Calculated properties

CdMg3SeTe3 [R3m, rhombohedral], at p = 2 GPa by r2SCAN+D3(BJ) => lowest zone-center optical phonon frequency (negative if imaginary) 25.73 cm^-1, mean electronic dielectric constant ε∞ 5.336, directionally averaged long-wavelength refractive index 2.310
CoNiAgIr [Pmm2], +1% uniaxial strain along [010], other dimensions held by r2SCAN => lowest zone-center optical phonon frequency (negative if imaginary) 76.31 cm^-1
CuO2Tl [R-3m, rhombohedral] by HISS => lowest zone-center optical phonon frequency (negative if imaginary) 113.2 cm^-1
ordered ZnSe0.75Te0.25 [Pmm2, orthorhombic] by r2SCAN => lowest zone-center optical phonon frequency (negative if imaginary) 55.18 cm^-1, isotropic average of the lattice thermal conductivity tensor at 300 K 12.67 W m⁻¹ K⁻¹, mean κ_lat of the monoisotopic crystal at T = 300 K 13.23 W m⁻¹ K⁻¹
NbSi6W2 [Fmmm, orthorhombic] by PBEsol => lowest zone-center optical phonon frequency (negative if imaginary) 129.8 cm^-1, electron-phonon interaction constant lambda 0.213, electron mean free path (EMFP) at 300 K 12.57 nm
V2AlC MAX phase [P63/mmc] by SOGGA => lowest zone-center optical phonon frequency (negative if imaginary) 112.0 cm^-1
Mo2IrSi3 [P4/mmm], +1% biaxial strain in the (110) plane by PBEsol => lowest zone-center optical phonon frequency (negative if imaginary) 56.12 cm^-1
Cr3Si-type Nb3Rh by HSE12+SOC => lowest zone-center optical phonon frequency (negative if imaginary) 115.0 cm^-1